Calculated properties

* monoclinic AgIn2Sb [Cm, no. 8]: PBEsol density 8.110 g/cm^3, mean nearest-neighbour distance 3.001 Å, lattice constant a 5.660 Å, unit-cell edge length b 3.149 Å, lattice constant c 10.56 Å, lattice angle β of the conventional cell 92.07 deg
* monoclinic ordered AgAuSe0.5S0.5 [Pm, no. 6]: HSE06 highest phonon frequency at q = 0 for the cell used in the calculation 316.9 cm⁻¹
* orthorhombic CdHfO3 [Cmcm, no. 63]: r²SCAN (remark: without LO-TO splitting) top zone-centre optical mode 696 cm⁻¹
* C40 VSi2 [P6222, no. 180], +2.25% shear strain between [11-20] and [1-100]: PBEsol average DOS within approximately ±0.2 eV of the Fermi level 0.586 states/eV per atom, E_strained − E_unstrained 3.302 meV atom⁻¹, shear stress τ 3.769 GPa